DFT (PBEsol) gives WMg₂B₆ (#191) (+2% biaxial strain in the (0001) plane, other dimensions held) a mean distance to the nearest neighbour of 1.999 Å, a shortest distance from Mg to its first shell of neighbours of 2.462 Å and a longest distance from Mg to its first shell of neighbours of 2.581 Å. DFT (PBE) gives a 2D slab of InSbSeTe₂ (+3% biaxial strain in its plane) a mean distance to the nearest neighbour of 2.953 Å, a height between the outermost atoms of 6.743 Å, a shortest distance from Se to its first shell of neighbours of 2.868 Å and a longest distance from Se to its first shell of neighbours of 2.868 Å. r2SCAN+D3(BJ) predicts that SiCl₃ (#12) (+2.25% shear strain between [010] and [100]) has a mean distance to the nearest neighbour of 2.030 Å, a shortest distance from Cl to its first shell of neighbours of 2.029 Å and a longest distance from Cl to its first shell of neighbours of 2.032 Å. DFT (PBEsol) predicts that delta-molybdenum mononitride (#186) (+6.75% shear strain between [0001] and [1-100]) (remark: doubtful: the cells may differ in a second way, such as a distortion that only some of them made, so their differences needn't come from the stated change) has a mean distance to the nearest neighbour of 2.096 Å, a shortest distance from Mo to its first shell of neighbours of 2.086 Å and a longest distance from Mo to its first shell of neighbours of 2.248 Å.